Computed values

formula, symmetry, system, theory, γ_surf [J m-2]
C₅Hf₃OTi₃(131) surface, No. 8, -, r2SCAN, 1.71
La₄O₁₂Ti₃(101̄7) surface, No. 148, -, r2SCAN, 1.10
Cu2ZnSnTeSe3, Cm, (100) surface, r2SCAN+rVV10, 0.52
N₉Zr₇(102̄) surface, No. 12, -, r2SCAN, 1.73
Hg₂MgSe₄Zn(102) surface, No. 82, -, r2SCAN+rVV10, 0.44
Bi5Ru2O12, C2/m, (10-1) surface, r2SCAN, 0.36
CPt₂W₂(011̄1) surface, No. 164, -, r2SCAN, 1.55
AlHN₄ThY₂(112) surface, No. 140, -, r2SCAN, 1.48